We ran rev-vdW-DF2 on solid Lu(C11H24N3)(C5H5)2 (C11H24N3 has SMILES CC(C)[N-]C(=NC(C)(C)C)NC(C)C) (molecular crystal, space group Pbca, 8 formula units per primitive cell, hypothetical packing copied from the Yb analogue) (remark: this method missed its lab check on differences between like compounds; this functional's sublimation energies depend on the pseudopotentials) and found that its static sublimation energy (no vibrations) is 139.3 kJ/mol, its sublimation enthalpy at 298 K (estimated as the static energy minus 2RT) is 134.4 kJ/mol, its energy to separate the crystal into unrelaxed molecules is 144.1 kJ/mol and its energy change of a free molecule on relaxing from its shape in the crystal is -4.8 kJ/mol.
We ran r2SCAN+rVV10//rev-vdW-DF2 on SiH2I2* → SiH2I* + I* on the Si-terminated tetragonal MoSi2(112) surface with 1.8 C6H6/nm² preadsorbed (1.65 nm² cell) (remark: the same calculation in rev-vdW-DF2 missed its lab check on clean surfaces' barriers; an adsorbed state may be short-lived) and found that its reverse activation barrier from the separately adsorbed products is 1.59 eV.
When atomic P on the Si-terminated NbSi2(10-12) surface (1.0 P atoms/nm², most stable site) is calculated with rev-vdW-DF2, the vibrational frequency of P in the fixed host (lowest of three modes) is 199 cm⁻¹, the vibrational frequency of P in the fixed host (middle of three modes) is 247 cm⁻¹ and the vibrational frequency of P in the fixed host (highest of three modes) is 319 cm⁻¹.
When the ligand transfer F* + SiHCl(CH3)2 → H* + SiFCl(CH3)2, which hands H to a top Al atom (originally bonded to 4 F and 2 O) on amorphous-state AlOF (1.39 nm² cell) is calculated with rev-vdW-DF2//r2SCAN+rVV10 (remark: not checked against measurements; one site of one small amorphous model; the starting site has a lower form), the adsorption energy before reaction (negative if bound) is -0.74 eV, the reaction energy (from the separated reactants to the separated products) is 0.49 eV and the reaction energy (from the separated reactants to the adsorbed products, before desorption) is 0.74 eV.
When the etch step (*Si)(*SiH)2Si• + COF2(g) → (*Si)(*SiH)2SiF + COF(g) (the dangling bond taking F from COF2) on (110)-oriented silicon in which every top surface atom carries one H atom (1.25 nm² cell) is calculated with transition-state theory on HSE06-D3(BJ)//r2SCAN+rVV10 with a ωB97M-V cluster correction (remark: r2SCAN+rVV10 missed its lab check on barriers; semilocal DFT tends to lower or remove radicals' barriers), the log10 of the rate of crossing the barrier in s⁻¹ (from the gas at 1 Torr, per free site, 25 °C) is -20.0, the log10 of the rate of crossing the barrier in s⁻¹ (from the gas at 1 Torr, per free site, 250 °C) is -10.2, the log10 of the rate of crossing the barrier in s⁻¹ (from the gas at 1 Torr, per free site, 600 °C) is -4.8, the log10 of the rate constant of crossing the barrier in s⁻¹ (from the adsorbed state, 25 °C) is -11.8 and the log10 of the rate constant of crossing the barrier in s⁻¹ (from the adsorbed state, 250 °C) is -1.3.
When an F atom (in F5W; bonded to W; F-W 1.88 Å) of the adsorbed product of the step WF6 → WF5* + F* on clean Al(111) surface (coverage 0.91 per nm²) is calculated with PBEsol ΔSCF on r2SCAN+rVV10 geometries (remark: not checked against measurements; the product may have lower forms), the core-level F 1s binding-energy shift (relative to F bonded to W in gaseous WF6, after adding the adsorbate-free surface's work function) is -5.28 eV.
We ran rev-vdW-DF2 on a bilayer of α-In2Se3-type In2Te3 (fourfold side up) on α-In2Se3-type In2Te3 (fourfold side down) in AbBcA BaCcB stacking (sites lettered from the bottom, anions in capitals) (remark: not checked against measurements; a layer's own planes slip at some shifts, so it may keep its form only by symmetry) and found that its computed band gap is 0.31 eV.
When a single Si adatom on Ag(100) is calculated with r2SCAN+rVV10, the distance to the nearest Ag atom (at the easiest hop's saddle) is 2.36 Å, the height above the clean surface's outermost atom (at the easiest hop's saddle) is 1.68 Å, the Bader charge (at the easiest hop's saddle) is 0.34 e and the magnitude of its Hirshfeld spin moment (at the easiest hop's saddle) is 0.00 μB.